According to DFT-PBE, the Zn_Al defect in trigonal AlTaTiC [P3̄m1, no. 164] (1 in every 8 substituted) has a lattice constant a of 3.082 Å, a lattice constant c of 13.86 Å, a mean distance from the doped site to its 12 nearest neighbours of 2.980 Å and a change in volume per atom of 0.108 %.
At the DFT-PBEsol level, the Al_Ge defect in tetragonal GeFe₂O₄ [I4₁/amd, no. 141] (1 in every 4 substituted) shows a lattice constant a of 5.883 Å, a lattice constant c of 8.321 Å, a mean distance from the doped site to its 4 nearest neighbours of 1.784 Å and a change in volume per atom of -0.798 %.
At the DFT-PBEsol level, trigonal Al₃P₂As [P3m1, no. 156] shows a lattice constant a of 3.921 Å, a lattice constant c of 9.603 Å, a density of 2.829 g/cm³, a mean distance to the nearest neighbour of 2.384 Å and a shortest distance between two atoms of 2.371 Å.
At the DFT-PBE level, rhombohedral InBP₂ [R3m, no. 160] shows a lattice constant a of 3.683 Å, a lattice constant c of 18.93 Å, a density of 4.204 g/cm³, a mean distance to the nearest neighbour of 2.136 Å and a shortest distance between two atoms of 1.940 Å.
According to DFT-r2SCAN, V substituting for Ta (site 2 of 2) in Ta3WN4 [P-6m2] (1 in 12) has a lattice constant a of 2.918 Å, a lattice constant c of 11.45 Å, a mean distance from the doped site to its 6 nearest neighbours of 2.199 Å and a change in volume per atom of -1.139 %.
According to DFT-PBEsol, orthorhombic TaScB₂ [Pmn2₁, no. 31] has a lattice constant a of 3.133 Å, a lattice constant b of 6.423 Å, a lattice constant c of 4.702 Å, a density of 8.686 g/cm³, a mean distance to the nearest neighbour of 2.139 Å and a shortest distance between two atoms of 1.852 Å.
At the DFT-r2SCAN level, the W_Ti defect in AlB2-type TiB₂ [P6/mmm, no. 191] (1 in every 8 substituted) shows a lattice constant a of 3.033 Å, a lattice constant c of 3.212 Å, a mean distance from the doped site to its 12 nearest neighbours of 2.385 Å and a change in volume per atom of -0.134 %.
According to PBE+D3(BJ), Al substituting for Ge in SnGeS4 [I41/a] (1 in 10) has a lattice constant a of 5.119 Å, a lattice constant c of 21.84 Å, a mean distance from the doped site to its 4 nearest neighbours of 2.264 Å and a change in volume per atom of 0.152 %.